First-principles data

| compound | system | functional | remark | binding energy relative to 2 separated H interstitials 2.1 Å deep in amorphous Al2O3 (positive for binding), with the Fermi level at the a-Al2O3 midgap [eV] |
|---|---|---|---|---|
| defect complex V_O + 2 H near the heterointerface of an amorphous Al2O3 film on amorphous SiO2 | 1.2 Å deep in a-Al2O3, measured from interface 1 | HSE06 | one site in one model; includes a wider rearrangement of the stack; an unsure charge correction; a lower structure may be missing; not checked against measurements | 0.32 |